{"formula": "MoTiSe2S2", "sg": "P3m1", "xc": "r2SCAN+rVV10", "volume [Å³/atom]": 20.2}
{"formula": "RuCaSb2Te6", "sg": "C2/m", "xc": "r²SCAN", "volume [Å³/atom]": 31.9}
{"formula": "BiMoS3", "sg": "P3", "xc": "r2SCAN+rVV10", "volume [Å³/atom]": 22.7}
{"formula": "IrZrYO6", "sg": "I4mm", "xc": "r²SCAN", "volume [Å³/atom]": 11.0}